Calculated properties

CH₂C(O)CCHC adsorbed on the Ir (100) facet
functional: optB88-vdW//rev-vdW-DF2
remark: the same calculation in rev-vdW-DF2 missed its lab check
formation energy relative to CH₄(g), H₂O(g) and H₂(g): 4.84 eV

Co(CH₃N(CH₂)CH₂CH₂N(CH₃)CH₃)(ads) on CoSi₂(110) terminated by a mixed Co/Si layer
functional: RPBE//rev-vdW-DF2
remark: the same calculation in rev-vdW-DF2 missed its lab check
formation energy ΔEf with respect to solid cobalt and gaseous CH₄, NH₃ and H₂: 7.04 eV

CH₃CHI* on CH₂CHCH₂-precovered Ru(0001), 2.9 CH₂CHCH₂ nm⁻², simulation cell of 1.02 nm² in the surface plane
functional: rev-vdW-DF2
remark: this method missed its lab check on clean surfaces; an adsorbed state may be short-lived
formation energy relative to CH₄(g), HI(g) and H₂(g): 0.91 eV
adsorption energy difference from the bare surface (positive if weaker): -0.98 eV

Fe_In point defect close to the interface of amorphous HfO₂ on amorphous In₃GaZn₂O₈, 0.7 Å into the amorphous In3GaZn2O8 from interface 2, at a site bonded to 6 O, Fermi level at the VBM of amorphous In3GaZn2O8, against bcc Fe and tetragonal In
functional: HISS
remark: one site in one model; includes a wider rearrangement of the stack; not converged with the cell's size; a hybrid's energy for a metal is a doubtful reference; not checked against measurements
ΔEf, charge state +2: -1.49 eV

Si vacancy near the interface of HfO₂/SiO₂ on Si (001), 3.0 Å into the Si from interface 1, upper (001) face of Si against SiO₂, site bonded to 4 Si, EF at the Si VBM, vs. Si
functional: HSE06 hybrid DFT
remark: one site in one model; a nearby site is lower; a lower state of another sort isn't counted; not checked against measurements
ΔEf, charge state 0: 4.21 eV
ΔEf, charge state -1: 4.83 eV

N on O's site near the interface of Al2O3 on Al0.25Ga0.75N(0001), 1.0 Å into the amorphous Al2O3 from interface 1, the Ga face, (0001), of Al0.25Ga0.75N against Al2O3, at a site bonded to 2 Al + 1 Ga, Fermi level at the VBM of Al0.25Ga0.75N, against N2 molecules and O2 molecules
functional: HSE06 hybrid DFT
remark: one site in one model; the defect moves or rebonds away from this site; not converged with the cell's size; not checked against measurements
ΔEf, charge state +5: 1.30 eV

interstitial O in a non-crystalline In-Ga-Zn mixed oxide (In:Ga:Zn = 3:1:1 by moles of metal), mean over 4 sites with 3 In around the defect's anion, Fermi level at the conduction band minimum, against ½O2
functional: HSE06 hybrid DFT
remark: a learned potential made the glass; not checked against measurements, and a related check on crystals missed
ΔEf (charge -2): -0.55 eV

interstitial H in a non-crystalline In-Mg-Zn mixed oxide (In:Mg:Zn = 3:1:2 by moles of metal), mean across sites, EF at CBM, reservoir ½H₂
functional: HISS
remark: a learned potential made the glass; not checked against measurements; some of its traps are shallow in r2SCAN, and may ionise in a larger cell
ΔEf (charge -1): 0.33 eV

interstitial C near the interface of amorphous Al2O3 on amorphous InGaZn4O7, 1.3 Å into the amorphous Al2O3 from interface 2, bonded to 2 O + 1 Zn at charge +2, bonded to 1 Al + 1 In + 2 O at charge 0, Fermi level at the VBM of amorphous InGaZn4O7, against graphite
functional: HISS
remark: one site in one model; not converged with the cell's size; its depth differs with its charge; not checked against measurements
ΔEf, charge state +2: -2.60 eV

interstitial O₂ molecule in 1:3:2 amorphous In-Ga-Zn oxide (ratio In:Ga:Zn), adjacent to a void, where the charge 0 state is a triplet O₂ molecule with no metal bound to either O, Fermi energy at the conduction band edge, relative to gaseous O₂
functional: HSE06 hybrid DFT
remark: a learned potential made the glass; not checked against measurements, and a related check on crystals missed; without dispersion; one site in one model
ΔEf (charge -1): 0.03 eV

SiH₂Cl adsorbed on Si-terminated RhSi(011) (MnP type, axes b < a < c) carrying 8.8 preadsorbed Cl per nm², simulation cell of 1.58 nm² in the surface plane
functional: rev-vdW-DF2
remark: this method missed its lab check on clean surfaces; the layer rearranges into a higher form than its reference, and a lower one may exist; an adsorbed state may be short-lived
formation energy relative to SiH₄(g), HCl(g) and H₂(g): -1.51 eV
adsorption energy difference from the bare surface (positive if weaker): 0.65 eV

NH₂ on Rh(111) with 11.9 preadsorbed O atoms per nm², simulation cell of 1.01 nm² in the surface plane
functional: rev-vdW-DF2
remark: this method missed its lab check on clean surfaces
formation energy w.r.t. NH₃(g) + H₂(g): 0.17 eV
adsorption energy difference from the bare surface (positive if weaker): 0.65 eV

AlH(CH3) adsorbed on Al-terminated Al3Ta(110) precovered with 17.2 Al per nm², 1.4 nm² cell
functional: rev-vdW-DF2
remark: this method missed its lab check on clean surfaces
ΔE_form with Al(s) and CH₄(g) as reference states: 0.27 eV
adsorption energy difference from the bare surface (positive if weaker): 0.23 eV

interstitial carbon close to the interface of SiO₂ with the (11̄00) face of 4H-SiC, 6.2 Å into the 4H-SiC from interface 2, bonded to 1 C + 2 Si at charge +2, bonded to 4 Si at charge -2, Fermi level at the VBM of 4H-SiC, against graphite
functional: HISS
remark: one site in one model; the defect moves or rebonds away from this site; not checked against measurements
ΔEf, charge state -2: 12.63 eV

Al(CH3CH(CH2)CH3)3Cl adsorbed on Al-terminated D023-ZrAl3(110)
functional: rev-vdW-DF2
remark: this method missed its lab check
formation energy ΔEf with respect to solid aluminum and gaseous CH₄, HCl and H₂: 4.93 eV

H_i defect in amorphous In-Nb oxide, cation ratio In:Nb = 5:1, mean across sites, EF at CBM, reservoir ½H₂
functional: HSE06 hybrid DFT
remark: a learned potential made the glass; not checked against measurements; single trapped electrons weren't searched, and may be lower in hybrids
ΔEf (charge +1): -0.63 eV
formation energy of the defect with charge -1 (non-hydride configurations excluded at charge -1): 0.97 eV

SiHCH₃* on Si/Ti-terminated Ti₅Si₃(0001)
functional: r²SCAN+rVV10//rev-vdW-DF2
remark: the same calculation in rev-vdW-DF2 missed its lab check; run without spin, with rev-vdW-DF2's change with spin added; the program warned about an electronic state
formation energy relative to CH₄(g), SiH₄(g) and H₂(g): -1.16 eV

Ni(CH3C(O)CHC(CH2)O) adsorbed on Al-terminated Ni2Al3(10-11)
functional: optB88-vdW//rev-vdW-DF2
remark: the same calculation in rev-vdW-DF2 missed its lab check
formation energy ΔEf with respect to solid nickel and gaseous CH₄, H₂O and H₂: 2.15 eV

F occupying the oxygen site in amorphous 10:1:1 In-Ga-Zn oxide, O site originally coordinated by two Ga (1.86, 1.87 Å) and one Zn (1.97 Å), Fermi level at the CBM, referenced to ½F₂ and ½O₂
functional: DD-PBE0
remark: a learned potential made the glass; not checked against measurements; one site in one model; includes a lasting rearrangement of the glass
ΔEf (charge +1): -1.48 eV

cyclo[CCCCHCHCH] adsorbed on Si-terminated tetragonal WSi2(112) precovered with 14.5 Si per nm², simulation cell of 1.24 nm² in the surface plane
functional: rev-vdW-DF2
remark: this method missed its lab check on clean surfaces; the surface itself rearranges; the layer rearranges into a lower form than its reference; the search may have missed a lower arrangement of the layer
formation energy w.r.t. CH₄(g) + H₂(g): 6.50 eV
adsorption energy difference from the bare surface (positive if weaker): -0.19 eV

OH adsorbed on Ru/Si-terminated CsCl-type RuSi(110) precovered with 10.3 O per nm², simulation cell of 0.97 nm² in the surface plane
functional: r²SCAN+rVV10//rev-vdW-DF2
remark: the same calculation in rev-vdW-DF2 missed its lab check on clean surfaces; the surface itself rearranges; the layer rearranges into a lower form than its reference; may include a further rebuilding of the surface
formation energy w.r.t. H₂O(g) + H₂(g): -1.01 eV
adsorption energy difference from the bare surface (positive if weaker): -0.60 eV

CHNH2 adsorbed on Si-terminated Mo5Si3(110)
functional: RPBE//rev-vdW-DF2
remark: the same calculation in rev-vdW-DF2 missed its lab check
formation energy relative to CH₄(g), NH₃(g) and H₂(g): 1.54 eV

an O vacancy near the interface of amorphous La2O3 on amorphous SiO2, 0.8 Å into the amorphous La2O3 from interface 2, at a site bonded to 3 La + 1 Si, Fermi level at the VBM of amorphous La2O3, against O2 molecules
functional: r2SCAN meta-GGA
remark: one site in one model; not checked against measurements
ΔEf, charge state 0: 5.89 eV

an N vacancy near the interface of h-BN on monolayer WSe2, 1.9 Å into the h-BN from interface 1, at a site bonded to 3 B, Fermi level at the VBM of monolayer WSe2, against N2 molecules
functional: HSE06+D3(BJ)
remark: one site in one model; includes a wider rearrangement of the stack; not converged with the cell's size; not checked against measurements
ΔEf, charge state +1: 6.51 eV
ΔEf, charge state 0: 8.18 eV
ΔEf, charge state -1: 10.42 eV